Simulation summary

DFT-PBEsol predicts that CoCuLa2Sb4 (P-4m2, no. 115) (+0.75% biaxial strain in the (001) plane) has an out-of-plane strain normal to (001) of -0.736 %.
DFT-PBE gives ordered PbS0.2Te0.8 (I4/mmm, no. 139) (-0.75% biaxial strain in the (001) plane) an out-of-plane strain normal to (001) of 0.119 %.
rev-vdW-DF2 predicts that SnGeO2 (P4/nmm) (-0.8% biaxial strain in the (001) plane) has an out-of-plane strain normal to (001) of 0.489 %.
rVV10 gives ordered MnS0.5Se0.5 (P4mm, no. 99) (+0.5% biaxial strain in the (001) plane) an out-of-plane strain normal to (001) of -0.520 %.
DFT-PBE predicts that ordered BaHg0.5Zn0.5O2 (P4/mmm, no. 123) (-1% biaxial strain in the (001) plane) has an out-of-plane strain normal to (001) of 0.379 %.
DFT-PBEsol predicts that Co2Fe3Ni7 (P-4m2, no. 115) (+2.4% biaxial strain in the (001) plane) has an out-of-plane strain normal to (001) of -2.883 %.
DFT (r2SCAN) predicts that Al3Co (P4/mmm, no. 123) (+1.6% biaxial strain in the (001) plane) has an out-of-plane strain normal to (001) of -1.651 %.
DFT (r2SCAN) gives YPaO4 (I41/amd) (+1.5% biaxial strain in the (001) plane) an out-of-plane strain normal to (001) of -0.749 %.